Q: What does AM05 give for V (111) (space group Fd-3m) (film thickness 9.9 Å)?
A: The average DOS within approximately ±0.2 eV of the Fermi level is 0.986 states/eV per atom.

Task: estimate the DFT-HSE06 result for In substituting for Sn in Mg2SnGeN4 (space group Pmn21) (1 in 4).
Answer: substitution energy E_sub 2.03 eV

Q: What does DFT-r2SCAN give for a Mn atom occupying a Co lattice site in Nb2Fe3Co (space group R-3m) (1 of 4 replaced)?
A: The substitution energy E_sub is 0.21 eV.

Task: estimate the DFT-HSE06 result for Zr2PdAl3 (10-10) (space group P63/mmc) (film thickness 4.6 Å).
Answer: calculated band-gap energy 0.00 eV

Task: estimate the MACE-MPA-0 (machine-learned potential) result for LaCoGe2Si (space group Fmm2).
Answer: cell volume per atom 18.2 Å3/atom

Q: What does DFT-PBEsol give for Ta2TiNb3W8Cr2 (space group Pm)?
A: The formation enthalpy is 0.00 eV per atom.

Task: estimate the DFT-PBEsol result for the (001) surface of YTiF6 (space group Fm-3m) (4.1 Å film).
Answer: work function φ 3.81 eV

Q: What does mBEEF give for La3Y2ScO6 (space group C2/m) (remark: doubtful: it includes the strain energy of another functional's geometry)?
A: The formation enthalpy is -3.13 eV per atom.